Calculated properties

| compound | space group | case | functional | remark | result |
|---|---|---|---|---|---|
| (001)-oriented tetragonal P4mm PbTiO3 sandwiched between SrO-terminated SrRuO3(001) (bottom) and Pd(001) (top), with the electrodes shorted | - | 17 cation planes thick, ending in TiO2, cubic perovskite SrRuO3 and fcc Pd strained to fit the film, abrupt single-domain model, at the top electrode | LDA on r2SCAN+rVV10 geometries | the same calculation in r2SCAN+rVV10 missed its lab check; sensitive to spin; a band edge is near the Fermi level in r2SCAN+rVV10, so carriers may spill into the film; carriers spilled into the film in r2SCAN+rVV10, so barriers and fields reflect a pinned band edge, not the interface; includes any change in the interface's bonding | change in electron Schottky barrier height on polarization reversal (P away from minus toward the electrode) 0.83 eV |
| polar orthorhombic (Pca21) Hf0.5Zr0.5O2 with Tb on 12.5% of the cation sites and compensating vacancies on 3.12% of the O sites | - | stress-free, one quasi-random Hf14Zr14Tb4O62 cell, uniform polarization reversal through the tetragonal structure | r2SCAN+rVV10 | not checked against measurements; the tetragonal structure is distorted; the reversed state isn't stable | barrier for reaching the tetragonal structure 24.0 meV per formula unit |
| interstitial H near the interface of amorphous HfO2 on monolayer WS2 | - | 5.6 Å into the amorphous HfO2 from interface 2, bonded to 1 O at charge +1, bonded to 3 Hf at charge -1 | HSE06+D3(BJ) | one site in one model; a metastable level; the H stays a proton, with its electrons on the stack's own atoms; this method missed its lab check; includes rebonding | mass-weighted atomic displacement on charge capture or emission, ΔQ (0/-1) 5.4 amu^½ Å |
| amorphous Ga-Zn-O with Ga:Zn = 5:1 | - | O atom (neighbours Ga at 1.82 Å (which has 4 O), Ga at 1.89 Å (5 O), Ga at 1.94 Å (5 O); 3.33 Å from the defect) at interstitial H (charge -1; as H on metal; nearest metals Zn at 1.7 Å, Ga at 1.7 Å, Ga at 2.6 Å, Ga at 2.6 Å and Ga at 3.3 Å) | r2SCAN ΔSCF | not checked against measurements; a learned potential made the glass; usually not the lowest form at this charge; without the cell's charged background, about 0.2 eV higher per unit of positive charge | O 1s XPS binding energy shift vs. the mean over O atoms in the defect-free film -0.46 eV |
| HfZrO4 | Pc | La on Zr's site next to W on Hf's site, polar orthorhombic phase, Hf and Zr in alternate (001) planes, charge -1, spin 1, about C1 symmetry, nucleus: La with 8 O at 2.24 to 2.90 Å, part of the defect, 3.76 Å from the atom with the most spin | PBEsol on HSE06 geometries | hardly checked against measurements for such a metal; the isotropic part lacks core polarization | isotropic hyperfine constant a_iso of ¹³⁹La 0.01 MHz; lanthanum-139 axial hyperfine parameter b (with A∥ = a + 2b) -0.69 MHz |
| α-Al2O3 | R-3c | Ge on Al's site next to N on O's site, charge +1, spin 1/2, about C1 symmetry, nucleus: Al with 5 O at 1.82 to 1.98 Å and 1 N at 2.05 Å, 2.05 Å from the atom with the most spin | hybrid DFT (HSE06) | the isotropic part lacks core polarization | ²⁷Al isotropic hyperfine coupling constant -4.64 MHz; ²⁷Al dipolar hyperfine coupling b (A_∥ = a_iso + 2b) 2.62 MHz |
| amorphous 3:1:1 indium-gallium-zinc oxide | - | hydroxyl's O at interstitial H (charge +1) | HSE06 ΔSCF on r2SCAN geometries | a learned potential made the glass; some sites aren't minima in HSE06; some sites include a lasting rearrangement of the glass | dispersion (1 s.d.) of oxygen 1s core-level shifts among 32 sites 0.37 eV |
| a-InGaZnO (In:Ga:Zn = 2:1:2) with one O atom replaced by Cl | - | - | HISS | a learned potential made the glass; not checked against measurements; some of the neutral vacancies are shallow in r2SCAN, and may ionise in a larger cell | standard deviation over sites of the Fermi level, counted upwards from the conduction band minimum, at which the ion takes two electrons and parts into a neutral O vacancy and a distant ion (charge +1) 0.33 eV |
| Ga substituting for Si near the a-SiO2/a-InGaZnO4 interface | - | 0.1 Å into the amorphous SiO2 from interface 1, at a site bonded to 4 O | hybrid DFT (HSE06) | one site in one model; this method missed its lab check | vertical trap level E_T − E_V(a-InGaZnO4) for charge 0 → -1 2.79 eV; lattice relaxation energy following the vertical 0 → -1 transition 1.73 eV; mass-weighted atomic displacement on charge capture or emission, ΔQ (0/-1) 4.9 amu^½ Å |
| reactant complex of the gas-phase abstraction Ru(CH3)Cp(CO)2 + O → Ru(CH2)Cp(CO)2 + OH | - | triplet | ωB97M-V//ωB97X-D3(BJ) | not checked against measurements | enthalpy change from the free reactants at 298 K -16.7 kJ mol⁻¹ |
| single Cs adatom on a free-standing pristine 1T-PtS2 monolayer | - | - | HSE06+rVV10 on r2SCAN+rVV10 geometries | not checked against measurements | ΔE‡ for passage through the sheet, relative to the landing site 8.42 eV |
| gas-phase reaction BBr2OCH3 + CH3OH → BBr(OCH3)2 + HBr | - | - | PBE0-D3(BJ)//ωB97X-D3(BJ) | the same calculation in ωB97M-V missed its lab check on activation energies | enthalpy of activation at 298 K (singlet pathway, from separated reactants) -1.5 kJ mol⁻¹ |
| interstitial H near the interfaces of the HfO2/SiO2 stack on Si(110) | - | 3.4 Å into the Si from interface 1, the upper (110) face of Si against SiO2, bonded to 2 Si at charge +1, bonded to 1 Si at charge -1 | hybrid DFT (HSE06) | one site in one model; its depth differs with its charge; this method missed its lab check | Hubbard U of the defect level, U_eff, with q = 0 as the middle charge state -0.07 eV |
| (0001)-oriented β-Si3N4 with 6.0 NH2 and 6.0 NH surface species per nm² | - | gain peak (mostly the N-H stretch of weakly hydrogen-bonded NH2 bonded to Hf and Si) in the infrared difference spectrum (after less before, reacting groups only, field normal to the surface, 20 cm-1 line width) of the step N-H* + HfBr4 → N-HfBr3* + HBr, 1.5 nm² cell | r2SCAN+rVV10 | such values missed their lab check in r2SCAN+rVV10; the product may have lower forms | harmonic frequency 3317 1/cm |
| amorphous In-Zn-O with In:Zn = 1:3 | - | O atom (bonded to 2 In and 2 Zn; 3.21 Å from the defect) at an O vacancy with one H 2.2 Å away (charge -1; as H on metal; the missing O was bonded to 1 In and 3 Zn; the metals nearest to the vacant site are Zn at 1.6 Å, In at 1.9 Å, Zn at 2.1 Å, Zn at 2.2 Å and Zn at 3.2 Å) | DFT (r2SCAN) | not checked against measurements; a learned potential made the glass; the structure isn't a minimum in HSE06; it may ionize in a larger cell; metals trap two of the electrons, and in HSE06 such forms are almost never as stable as charge +1; without the cell's charged background, about 0.2 eV higher per unit of positive charge; with the core hole its sign may differ | O 1s BE shift (initial state only) vs. mean O BE of the defect-free film 0.01 eV; defect-induced initial-state shift in the O 1s binding energy of the same atom -0.17 eV |
| monolayer graphene in vacuum | - | one impact of a neutral 25 eV Xe atom, incident along the normal, on a line that passes 1.10 Å from C at the top and 1.11 Å from C at the top, slab at 0 K, at the moment of the greatest force on the projectile | RPBE on r2SCAN geometries | not checked against measurements; one trajectory, not a mean | potential energy referenced to the undisturbed surface and a distant projectile 9.96 eV |